DFT results

[HSE06+D3(BJ)] C₂₂H₃₂Se₄ (P1̄), on the lattice of C22H32S4: calculated Eg^dir = 2.427 eV, hole eff. mass (directional harmonic avg.) = 1.380 m_e
[PET-OMat-S (machine-learned potential)] Ta₂Ir₃Co₃ (P6̄m2): minimum optical phonon frequency ω_min at the Γ point (imaginary modes negative) = 93.16 cm^-1
[GGA-PBEsol] W2MnPtNi2 (P4mm) (remark: not the ground state): formation enthalpy = -0.02 eV/atom
[GGA-PBEsol] RbBiV₂O₆ (I4̄2m): net magnetization = 0.07 μ_B/atom